| Compound | System | Method | Remark | Result |
|---|---|---|---|---|
| amorphous In-Zn oxide (In:Zn = 1:5) | Zn atom (bonded to 4 O at 1.94 to 2.00 Å) (the lower in coupling of 2 such), defect-free, quenched sample 3 | r2SCAN with semicore states | such values missed their lab check; a learned potential made the glass | nuclear quadrupole coupling constant C_Q of ⁶⁷Zn -11.4 MHz |
| amorphous gallium zinc oxide with an atomic Ga:Zn ratio of 1:5 | Zn atom (bonded to 3 O and 1 H; to 4 O without the defect; 1.67 Å from the defect) at interstitial H (charge -1; as H on metal; nearest metals Zn at 1.6 Å, Zn at 1.7 Å, Ga at 3.3 Å, Zn at 3.4 Å and Zn at 3.5 Å) | LAK on r2SCAN geometries | such values missed their lab check; a learned potential made the glass; usually not the lowest form at this charge; includes a lasting rearrangement of the glass | nuclear quadrupole coupling constant C_Q of ⁶⁷Zn 27.8 MHz |
| amorphous gallium zinc oxide with an atomic Ga:Zn ratio of 1:2 | Zn atom (bonded to 4 O; 3.36 Å from the defect) at an O vacancy (charge +2; the missing O was bonded to 2 Ga and 2 Zn; nearest metals Zn at 2.1 Å, Ga at 2.2 Å, Ga at 2.5 Å, Zn at 2.6 Å and Zn at 3.1 Å) | r2SCAN meta-GGA | such values missed their lab check; a learned potential made the glass; includes a lasting rearrangement of the glass | nuclear quadrupole coupling constant C_Q of ⁶⁷Zn 33.0 MHz; η (EFG) 0.65 |